DFT results

Task: estimate the DFT-PBE result for ullmannite (nickel antimony sulfide) (ε_biax = +1.6% in the (001) plane).
Answer: average DOS within approximately ±0.4 eV of the Fermi level 0.457 states/eV per atom

Q: What does vdW-DF2 give for TiMo3Se4Te4 (space group P3m1, No. 156) (ε_biax = +1% in the (0001) plane)?
A: The average DOS within approximately ±0.4 eV of the Fermi level is 0.292 states/eV per atom.

Q: What does DFT-r2SCAN give for NbSn3Se8 (space group Cmmm, No. 65) (at 1 gigapascals) (remark: doubtful: the cells may differ in a second way, such as a distortion that only some of them made, so their differences needn't come from the stated change)?
A: The average DOS within approximately ±0.4 eV of the Fermi level is 0.446 states/eV per atom.

Q: What does DFT-PBEsol give for Zr3Mn8Si (space group P3m1, No. 156)?
A: The average DOS within approximately ±0.4 eV of the Fermi level is 1.214 states/eV per atom, the spin polarization near the Fermi level is 1.55 % and the largest atomic spin magnetic moment is 0.668 μ_B.

Q: What does optB86b-vdW give for pyrite-type RhSe2 (space group Pa-3)?
A: The average DOS within approximately ±0.4 eV of the Fermi level is 0.662 states/eV per atom.

Task: estimate the DFT (LDA) result for HfWTi2O8 (space group Cm) (+3% uniaxial strain along [010]).
Answer: average DOS within approximately ±0.4 eV of the Fermi level 0.307 states/eV per atom, E(ε) − E(0) 10.92 meV/atom and uniaxial stress (+ tensile, − compressive) 9.656 GPa

Task: estimate the revPBE result for Al (aluminum) (space group Fmmm, No. 69).
Answer: average DOS within approximately ±0.4 eV of the Fermi level 0.393 states/eV per atom

Task: estimate the DFT-PBEsol result for V4CP2 (space group P-62m, No. 189).
Answer: average DOS within approximately ±0.4 eV of the Fermi level 0.643 states/eV per atom

Task: estimate the DFT-PBE result for tetragonal Nb5Ge3 (ε_biax = +2% in the (001) plane).
Answer: average DOS within approximately ±0.4 eV of the Fermi level 0.473 states/eV per atom, E(ε) − E(0) 13.88 meV/atom and half-trace of the in-plane stress tensor (compression negative) 6.367 GPa

Task: estimate the DFT-PBE result for Ni4S5F3 (space group Imm2, No. 44).
Answer: average DOS within approximately ±0.4 eV of the Fermi level 0.431 states/eV per atom, spin polarization near the Fermi level -44.60 % and largest atomic spin magnetic moment 1.194 μ_B

Task: estimate the DFT-r2SCAN result for Mn2PtGa (space group Pmmm, No. 47).
Answer: average DOS within approximately ±0.4 eV of the Fermi level 0.480 states/eV per atom and largest atomic spin magnetic moment 3.677 μ_B

Task: estimate the DFT-PBEsol result for ZrTi7N4 (space group Cm, No. 8) (+2% biaxial strain in (001), no Poisson relaxation).
Answer: average DOS within approximately ±0.4 eV of the Fermi level 0.545 states/eV per atom, E(ε) − E(0) 14.26 meV/atom and half-trace of the in-plane stress tensor (compression negative) 9.013 GPa

Q: What does DFT-r2SCAN give for In2AlN2As (space group Pm, No. 6)?
A: The average DOS within approximately ±0.4 eV of the Fermi level is 0.092 states/eV per atom.

Task: estimate the MS2 result for RuCo2NiSi8 (space group C2/m, No. 12).
Answer: average DOS within approximately ±0.4 eV of the Fermi level 0.335 states/eV per atom

Task: estimate the DFT-PBE result for CsKNO8I (space group I-4m2, No. 119) (uniaxially strained by +1.2% along [110]) (remark: doubtful: the average over energy may be far from the value at the Fermi level itself, and can even change the other way).
Answer: average DOS within approximately ±0.4 eV of the Fermi level 0.638 states/eV per atom

Q: What does DFT-PBE give for Nb2P5 (space group Pnma, No. 62) (+1% biaxial strain in (001), no Poisson relaxation)?
A: The average DOS within approximately ±0.4 eV of the Fermi level is 0.364 states/eV per atom, the E(ε) − E(0) is 3.223 meV/atom and the half-trace of the in-plane stress tensor (compression negative) is 3.288 GPa.

Task: estimate the LAK result for Sn2Te3S (space group R-3m, No. 166) (constrained to the Sn2Se3S lattice).
Answer: average DOS within approximately ±0.4 eV of the Fermi level 0.402 states/eV per atom

Task: estimate the DFT-PBEsol result for Co5N8 (space group F-43m).
Answer: average DOS within approximately ±0.4 eV of the Fermi level 0.626 states/eV per atom, spin polarization near the Fermi level 1.23 % and largest atomic spin magnetic moment 0.179 μ_B

Q: What does PBE+D3(BJ) give for Nb2Se3Te (space group P-6m2) (P3m1 order with 15% unlike pairs) (remark: doubtful)?
A: The average DOS within approximately ±0.4 eV of the Fermi level is 0.737 states/eV per atom.

Q: What does DFT-PBEsol give for WMoS4 (space group Pm, No. 6) (ε_biax = +1.2% in the (001) plane)?
A: The average DOS within approximately ±0.4 eV of the Fermi level is 0.319 states/eV per atom.

Task: estimate the WC result for TiTaNbC3 (space group Pm).
Answer: average DOS within approximately ±0.4 eV of the Fermi level 0.327 states/eV per atom

Task: estimate the DFT-PBEsol result for HfW2TiO8 (space group Cmmm, No. 65) (+1% [001] uniaxial strain, lateral dimensions fixed).
Answer: average DOS within approximately ±0.4 eV of the Fermi level 0.414 states/eV per atom, E(ε) − E(0) 1.409 meV/atom and uniaxial stress (+ tensile, − compressive) 4.470 GPa

Q: What does DFT-PBEsol give for TiV4Si3 (space group I4/mcm, No. 140)?
A: The average DOS within approximately ±0.4 eV of the Fermi level is 0.833 states/eV per atom.

Task: estimate the revTPSS result for Sn3PbGe4Si4 (space group Cm, No. 8) (uniaxially strained by +1% along [010]).
Answer: average DOS within approximately ±0.4 eV of the Fermi level 0.062 states/eV per atom